Within ωB97M-V/SMD//B3LYP-D4, rupture of the Si-O bond of Si(OH)2-O in cyclic Si(OH)2O(SiH2O)3 by H2PO4⁻ in water, Si(OH)2O(SiH2O)3 serving as a cluster model of SiO2 (3 added explicit waters, c(etchant) = 1 mol/L, associative path instead of the lowest path located) (remark: this method missed its lab check) is found to have a largest free energy barrier at 25 °C measured from the reactants or any preceding minimum of 74.5 kJ mol⁻¹.

neutral-water cleavage of the Si-Si bond in SiH3-SiH3, a cluster model for silicon, in the aqueous phase (no additional explicit waters, 1 M etchant, direct pathway without adduct formation) was studied in r2SCAN-D4/SMD//B3LYP-D4 (remark: this method missed its lab check), where its largest free energy barrier at 25 °C measured from the reactants or any preceding minimum equals 173.5 kJ mol⁻¹ and its log10 of the Eyring rate constant per bond (s⁻¹) in pure water at 25 °C equals -17.6.

aqueous-phase scission of the hafnium–oxygen bond in Hf(OH)3-OHf(OH)3 (a molecular model for HfO2) by HF (3 additional explicit waters, etchant concentration 1 mol L⁻¹, via initial coordination of the entering ligand to the metal, not the lowest route located) was studied in ωB97M-V/SMD//B3LYP-D4 (remark: this method missed its lab check; the metal has fewer neighbors than in many solids, so may react far more easily than its film; the metal may hold too few waters; ωB97M-V's barriers on metals are below measured ones; forms with a further bridge, which can be much lower, were left out), where its largest free energy barrier at 25 °C measured from the reactants or any preceding minimum equals 58.2 kJ mol⁻¹.

Within ωB97M-V/SMD//B3LYP-D4, the aqueous cleavage of the Si-H bond of Si-H on the dimer of a nine-atom cage cut from Si(100) and capped with H (a cluster model of silicon) by NH2O⁻ (with 3 extra explicit solvent waters and 1 molar etchant, a second alternative (associative) to the lowest-lying pathway found) (remark: this method missed its lab check; rough, as a constrained structure stands in for a saddle) is found to have a largest free energy barrier at 25 °C measured from the reactants or any preceding minimum of 77.9 kJ mol⁻¹.

the aqueous Si-H bond oxidation of an edge SiH-H on a Si₁₀ cluster model of H-terminated Si(100), by H2O2 (with HCl) (3 additional explicit water molecules, 1 M preassociated etchant, single-step oxidation) was studied in ωB97M-V/SMD//B3LYP-D4 (remark: this method missed its lab check; probably too high, as this functional overestimates saddles with a long O-O bond), where its largest free energy barrier at 25 °C measured from the reactants or any preceding minimum equals 140.4 kJ mol⁻¹ and its log10 of the reaction rate per bond in 1/s from the Eyring equation at 25 °C with the preassociated etchant complex at 1 M equals -11.8.

the Si–C cleavage reaction Si(OH)F2–CH3 + 2 HF in water (cluster model of low-k OSG) (3 extra explicit H2O, [preassociated etchant] = 1 M, associative alternative to the lowest-energy path found) was studied in ωB97M-V/SMD//B3LYP-D4 (remark: this method missed its lab check), where its largest free energy barrier at 25 °C measured from the reactants or any preceding minimum equals 148.1 kJ mol⁻¹.

aqueous-phase scission of the germanium–oxygen bond in Ge(OGeH3)2(OH)-OGeH3 (a molecular model for GeO2) by H3PO4 (explicit solvation by 3 further H2O, 1 mol dm⁻³ etchant, by an associative mechanism) was studied in ωB97M-V/C-PCM//B3LYP-D4 (remark: this method missed its lab check), where its largest free energy barrier at 25 °C measured from the reactants or any preceding minimum equals 45.6 kJ mol⁻¹ and its log10 of the reaction rate per bond in 1/s from the Eyring equation at 25 °C with 1 M etchant equals 4.8.

aqueous-phase scission of the silicon–germanium bond in SiH2(GeH3)-GeH3 (a molecular model for SiGe) by HF (A-type (associative) path, +1 explicit H2O, 1 M etchant) was studied in LC-ωPBE-D3(BJ)/SMD//B3LYP-D4 (remark: this method missed its lab check; ωB97M-V's barriers for Ge and SiGe are far above those from measured etch rates), where its largest free energy barrier at 25 °C measured from the reactants or any preceding minimum equals 153.2 kJ mol⁻¹ and its log10 of the reaction rate per bond in 1/s from the Eyring equation at 25 °C with 1 M etchant equals -14.0.

the wet-etch reaction in which aqueous HF2⁻ breaks the Ge-Ge bond of germanium modeled as a Ge(OH)2F-GeH3 cluster (explicit solvation by 3 further H2O, 1 mol dm⁻³ etchant, by an associative mechanism) was studied in PBE0-D3(BJ)/SMD//B3LYP-D4 (remark: this method missed its lab check; B3LYP-D4 and ωB97M-V disagree, so the saddle may be misplaced; ωB97M-V's barriers for Ge and SiGe are far above those from measured etch rates), where its largest free energy barrier at 25 °C measured from the reactants or any preceding minimum equals 140.8 kJ mol⁻¹ and its log10 of the reaction rate per bond in 1/s from the Eyring equation at 25 °C with 1 M etchant equals -11.9.

Within ωB97M-V/SMD//B3LYP-D4, the splitting of the silicon–hydrogen bond of Si(GeH3)3–H (a cluster mimicking SiGe) by the NH2O⁻ anion in water (3 added explicit waters, c(etchant) = 1 mol/L, associative path instead of the lowest path located) (remark: this method missed its lab check; the vibrations don't confirm a saddle) is found to have a largest free energy barrier at 25 °C measured from the reactants or any preceding minimum of 81.5 kJ mol⁻¹.

aqueous-phase scission of the tin–oxygen bond in Sn(OH)3-OSn(OH)3 (a molecular model for SnO2) by H3PO4 (2 additional explicit waters, etchant concentration 1 mol L⁻¹, via initial coordination of the entering ligand to the metal, not the lowest route located) was studied in PBE0-D3(BJ)/SMD//B3LYP-D4 (remark: this method missed its lab check; the metal has fewer neighbors than in many solids, so may react far more easily than its film; the metal may hold too few waters; ωB97M-V's barriers on metals are below measured ones; forms with a further bridge, which can be much lower, were left out), where its largest free energy barrier at 25 °C measured from the reactants or any preceding minimum equals 50.1 kJ mol⁻¹.

the oxidation of the Si-Si bond in the SiH3-SiH3 cluster (a model for silicon) by the HO2⁻ anion in aqueous medium (microsolvated with 1 extra H2O, 1 mol·L⁻¹ etchant, oxidation in several steps) was studied in LC-ωPBE-D3(BJ)/SMD//B3LYP-D4 (remark: this method missed its lab check; with so few waters the barrier may be far off), where its largest free energy barrier at 25 °C measured from the reactants or any preceding minimum equals 60.9 kJ mol⁻¹ and its log10 of the reaction rate per bond in 1/s from the Eyring equation at 25 °C with 1 M etchant equals 2.1.

neutral-water cleavage of the Si-Si bond in Si(OH)3-Si(OH)3, a cluster model for silicon, in the aqueous phase (3 additional explicit water molecules, pure water, associative mechanism) was studied in PBE0-D3(BJ)/SMD//B3LYP-D4 (remark: this method missed its lab check), where its largest free energy barrier at 25 °C measured from the reactants or any preceding minimum equals 108.7 kJ mol⁻¹ and its log10 of the Eyring rate constant per bond (s⁻¹) in pure water at 25 °C equals -6.2.

Si-N bond breaking by H2O (NH3-assisted, aqueous, Si3N4 cluster model Si(NHSiH3)F2-NHSiH3) (3 added explicit waters, c(etchant) = 1 mol/L, associative path instead of the lowest path located) was studied in ωB97M-V/SMD//B3LYP-D4 (remark: this method missed its lab check; ωB97M-V's Si-N barriers are far below those from measured etch rates), where its largest free energy barrier at 25 °C measured from the reactants or any preceding minimum equals 37.3 kJ mol⁻¹.

Within PBE0-D3(BJ)/SMD//B3LYP-D4, hydrolytic cleavage of the Si-O linkage of Si(C6H5)(OH)2-OSiH3 by H3O⁺(aq) (cluster model, low-k film or silane monolayer) (adduct-free direct alternative to the lowest reaction path identified, at 1 M etchant with 3 more explicit waters) (remark: this method missed its lab check; probably too high, as the hydronium must stay beside the bond) is found to have a largest free energy barrier at 25 °C measured from the reactants or any preceding minimum of 88.6 kJ mol⁻¹.

Within ωB97M-V/C-PCM//B3LYP-D4, wet etching of the Si-N bond of SiF2-NH in ring cluster SiF2NH(SiH2NH) (silicon nitride model) by water (3 additional explicit water molecules, pure water, associative mechanism) (remark: this method missed its lab check; ωB97M-V's Si-N barriers are far below those from measured etch rates) is found to have a largest free energy barrier at 25 °C measured from the reactants or any preceding minimum of 34.1 kJ mol⁻¹ and a log10 of the Eyring rate constant per bond (s⁻¹) in pure water at 25 °C of 6.8.

the aqueous cleavage of the Si-O bond of Si(CH2Cl)(CH3)2-OSiH3 (a cluster model of a silylated oxide or low-k film) by water (pure water, 3 explicit water molecules added, associative alternative to the lowest pathway identified) was studied in ωB97M-V/C-PCM//B3LYP-D4 (remark: this method missed its lab check), where its largest free energy barrier at 25 °C measured from the reactants or any preceding minimum equals 143.3 kJ mol⁻¹.

Within PBE0-D3(BJ)/SMD//B3LYP-D4, NH3-mediated Si–N bond hydrolysis in Si(CH3)(OH)2–NHSiH3 (SiCN cluster model) in water (3 added explicit waters, c(etchant) = 1 mol/L, associative path instead of the lowest path located) (remark: this method missed its lab check; ωB97M-V's Si-N barriers are far below those from measured etch rates) is found to have a largest free energy barrier at 25 °C measured from the reactants or any preceding minimum of 87.4 kJ mol⁻¹.

Within ωB97M-V/C-PCM//B3LYP-D4, aqueous Ge-O scission with OH⁻ as the etching species (Ge(OH)-OGeOH cluster for GeO) (3 added explicit waters, c(etchant) = 1 mol/L, associative path instead of the lowest path located) (remark: this method missed its lab check; rough, as a constrained structure stands in for a saddle) is found to have a largest free energy barrier at 25 °C measured from the reactants or any preceding minimum of 81.5 kJ mol⁻¹.

the aqueous cleavage of the Si-N bond of Si(NH2)2(OH)-N(SiH3)2 (a cluster model of silicon nitride) by HF with H3PO4 (3 further explicit waters, etchant at 1 mol/L, its parts already together, associative path) was studied in LC-ωPBE-D3(BJ)/SMD//B3LYP-D4 (remark: this method missed its lab check; probably overstates the barrier, as another protonated group would leave first; ωB97M-V's Si-N barriers are far below those from measured etch rates), where its largest free energy barrier at 25 °C measured from the reactants or any preceding minimum equals 49.6 kJ mol⁻¹ and its log10 of the reaction rate per bond in 1/s from the Eyring equation at 25 °C with the preassociated etchant complex at 1 M equals 4.1.

Within ωB97M-V/C-PCM//B3LYP-D4, the aqueous cleavage of the Si-C bond of SiF3-C2H5 (a cluster model of a low-k film, as made or after a plasma) by water (pure water, 3 explicit water molecules added, associative alternative to the lowest pathway identified) (remark: this method missed its lab check) is found to have a largest free energy barrier at 25 °C measured from the reactants or any preceding minimum of 155.1 kJ mol⁻¹.

aqueous Si-O scission with H2F3⁻ as the etching species (Si(OH)F2-OSi(OH)3 cluster for SiO2) (explicit solvation by 3 further H2O, 1 mol dm⁻³ etchant, by an associative mechanism) was studied in PBE0-D3(BJ)/SMD//B3LYP-D4 (remark: this method missed its lab check), where its largest free energy barrier at 25 °C measured from the reactants or any preceding minimum equals 31.7 kJ mol⁻¹ and its log10 of the reaction rate per bond in 1/s from the Eyring equation at 25 °C with 1 M etchant equals 7.2.

Within LC-ωPBE-D3(BJ)/SMD//B3LYP-D4, the aqueous cleavage of the Ge-Si bond of GeH2-Si on an edge of a ten-atom cage cut from silicon and capped with H, as on a (100) face, with Si elsewhere (a cluster model of SiGe) by F⁻ (3 additional explicit water molecules, 1 M etchant, direct pathway without adduct formation) (remark: this method missed its lab check; ωB97M-V's barriers for Ge and SiGe are far above those from measured etch rates) is found to have a largest free energy barrier at 25 °C measured from the reactants or any preceding minimum of 176.9 kJ mol⁻¹ and a log10 of the reaction rate per bond in 1/s from the Eyring equation at 25 °C with 1 M etchant of -18.2.

the aqueous cleavage of the Si-N bond of Si(NH2)(OH)2-NHSiH3 (a cluster model of silicon nitride) by H2PO4⁻ (3 further explicit waters, etchant at 1 mol/L, an alternative to the lowest path found, associative path) was studied in LC-ωPBE-D3(BJ)/SMD//B3LYP-D4 (remark: this method missed its lab check; ωB97M-V's Si-N barriers are far below those from measured etch rates), where its largest free energy barrier at 25 °C measured from the reactants or any preceding minimum equals 41.2 kJ mol⁻¹.

the aqueous cleavage of the Si-F bond of Si(OH)3-F by OH⁻ (4 further explicit waters, etchant at 1 mol/L, an alternative to the lowest path found, associative path) was studied in DLPNO-CCSD(T)/CBS//B3LYP-D4 plus ωB97M-V/SMD solvation (remark: this method missed its lab check), where its largest free energy barrier at 25 °C measured from the reactants or any preceding minimum equals 57.8 kJ mol⁻¹.

Within PBE0-D3(BJ)/SMD//B3LYP-D4, the oxidative attack of H2O2 on the Si–Ge bond of the Si(GeH3)(OH)F–GeH3 cluster model of SiGe in water (1 M etchant, +3 explicit H2O, multi-step oxidation) (remark: this method missed its lab check; ωB97M-V's barriers for Ge and SiGe are far above those from measured etch rates) is found to have a largest free energy barrier at 25 °C measured from the reactants or any preceding minimum of 68.1 kJ mol⁻¹ and a log10 of the reaction rate per bond in 1/s from the Eyring equation at 25 °C with 1 M etchant of 0.9.

Within ωB97M-V/C-PCM//B3LYP-D4, the silicon nitride wet-etch step in which aqueous HF with H3PO4 breaks the Si-N bond of the model cluster Si(NH2)(OH)2-NHSiH3 (3 extra explicit H2O, [preassociated etchant] = 1 M, associative alternative to the lowest-energy path found) (remark: this method missed its lab check; rough, as a constrained structure stands in for a saddle; ωB97M-V's Si-N barriers are far below those from measured etch rates) is found to have a largest free energy barrier at 25 °C measured from the reactants or any preceding minimum of 33.7 kJ mol⁻¹.

the cleavage of the Si-N bond in Si(NHSiH3)(NH2)2-NHSiH3 (Si3N4 cluster model) by aqueous F⁻ in the presence of NH4⁺ (with 3 extra water molecules treated explicitly, 1 mol L⁻¹ preassembled etchant, via an associative pathway) was studied in ωB97M-V/SMD//B3LYP-D4 (remark: this method missed its lab check; probably overstates the barrier, as another protonated group would leave first; ωB97M-V's Si-N barriers are far below those from measured etch rates), where its ΔG‡(25 °C, largest rise from reactants or any earlier minimum, incl. off-path) equals 57.5 kJ mol⁻¹ and its log10 of the reaction rate per bond in 1/s from the Eyring equation at 25 °C with the preassociated etchant complex at 1 M equals 2.7.

the aqueous oxidation of the Si-B bond of Si(OH)3-BH3⁻ (a cluster model of boron-doped silicon) by HO2⁻ (3 further explicit waters, etchant at 1 mol/L, one-step oxidation) was studied in PBE0-D3(BJ)/SMD//B3LYP-D4 (remark: this method missed its lab check; continuum solvation is poor at so high a charge), where its largest free energy barrier at 25 °C measured from the reactants or any preceding minimum equals 76.8 kJ mol⁻¹ and its log10 of the reaction rate per bond in 1/s from the Eyring equation at 25 °C with 1 M etchant equals -0.7.

Within PBE0-D3(BJ)/SMD//B3LYP-D4, the ZrF3-NH2 + H3O⁺ acid hydrolysis reaction (aq, Zr–N cleavage, cluster model of oxidized Zr nitride surface) (hydrolysis in 1 M etchant with 3 extra explicit solvent waters) (remark: this method missed its lab check; the metal has fewer neighbors than in many solids, so may react far more easily than its film; the metal may hold too few waters; ωB97M-V's barriers on metals are below measured ones) is found to have a largest free energy barrier at 25 °C measured from the reactants or any preceding minimum of 51.7 kJ mol⁻¹ and a log10 of the reaction rate per bond in 1/s from the Eyring equation at 25 °C with 1 M etchant of 3.7.

Within ωB97M-V/SMD//B3LYP-D4, aqueous Si-O scission with the H3PO4/H3O⁺ pair as the etchant (Si(OSiH3)F2-OSiH3 cluster for SiO2) (with 3 extra water molecules treated explicitly, 1 mol L⁻¹ preassembled etchant, via an associative pathway) (remark: this method missed its lab check) is found to have a largest free energy barrier at 25 °C measured from the reactants or any preceding minimum of 69.9 kJ mol⁻¹ and a log10 of the reaction rate per bond in 1/s from the Eyring equation at 25 °C with the preassociated etchant complex at 1 M of 0.5.

the aqueous cleavage of the In-O bond of In(OH)2(H2O)-OIn(OH)2(H2O) (a cluster model of In2O3) by H2SO4 (3 further explicit waters, etchant at 1 mol/L, its parts already together, an alternative to the lowest path found, a path on which the metal first binds the new group) was studied in LC-ωPBE-D3(BJ)/SMD//B3LYP-D4 (remark: this method missed its lab check; the metal has fewer neighbors than in many solids, so may react far more easily than its film; the metal may hold too few waters; ωB97M-V's barriers on metals are below measured ones; forms with a further bridge, which can be much lower, were left out), where its largest free energy barrier at 25 °C measured from the reactants or any preceding minimum equals 55.3 kJ mol⁻¹.